First-principles data

compound, case, functional, remark, segregation-induced change in GB specific resistance [fΩ m²], resistance-area product [fΩ m²], mean electron reflectance [%], Landauer–Büttiker conductance per unit area [×10¹⁵ S/m²]
Ni replacing Ti at the (131) twin boundary of C54-type TiSi2, "2.74 solute atoms per nm², with a the shortest axis and c the longest", LAK + Landauer transport, the same calculation in r2SCAN missed its lab check on pure metals' clean boundaries; may not be converged, 0.33, 2.24, 58.4, 0.2610
Zn at the Σ3 (111)[1-10] symmetric tilt grain boundary (coherent twin) in fcc Ir, "substituting for Ir, 3.12 solute atoms per nm²", LAK + Landauer transport, the same calculation in r2SCAN missed its lab check on pure metals' clean boundaries; may not be converged, 0.267, 0.366, 40.5, 1.105
Ru substituting for Cu at the (211) twin boundary of θ-CuAl2, 1.36 solute atoms per nm², PBEsol + Landauer transport, the same calculation in r2SCAN missed its lab check on pure metals' clean boundaries; may include another fault beside the boundary; may not be converged, 0.096, 0.963, 48.7, 0.5061
Mo-decorated Σ3 (112)[1-10] coherent twin boundary of bcc W, "substituting for W, 1.36 solute atoms per nm²", PBEsol with spin–orbit coupling + Landauer transport, the same calculation in r2SCAN missed its lab check on pure metals' clean boundaries; may not be converged, -0.020, 1.17, 47.8, 0.4084
Al at the Σ19 (331)[1-10] symmetric tilt grain boundary in fcc Cu, "substituting for Cu, 0.9 solute atoms per nm²", LAK + Landauer transport, the same calculation in r2SCAN missed its lab check on pure metals' clean boundaries; may not be converged, 0.014, 0.278, 24.3, 0.8735
silver as an impurity at the Σ = 11 (332) symmetrical tilt boundary about [1-10] in b.c.c. molybdenum, "substituting for Mo, 4.3 solute atoms per nm²", LAK + Landauer transport, the same calculation in r2SCAN missed its lab check on pure metals' clean boundaries; may not be converged, 0.32, 1.28, 59.6, 0.4667
Sn solute at the hcp Ru (21-31) twin boundary, "substituting for Ru, 3.21 solute atoms per nm²", LAK + Landauer transport, the same calculation in r2SCAN missed its lab check on pure metals' clean boundaries; may not be converged, 0.144, 0.922, 58.3, 0.6324
Ti at the Σ9 (114)[1-10] symmetric tilt boundary in face-centred cubic Rh, "substituting for Rh, 0.82 solute atoms per nm²", LAK + Landauer transport, the same calculation in r2SCAN missed its lab check on pure metals' clean boundaries; may not be converged, 0.039, 0.438, 51.2, 1.168
Σ3 (111)[1-10] symmetric tilt grain boundary of CsCl-structured NiAl with substitutional Sn on Al sites, 1.76 solute atoms per nm², PBEsol + Landauer transport, the same calculation in r2SCAN missed its lab check on pure metals' clean boundaries; may not be converged, 0.006, 0.685, 42.6, 0.6220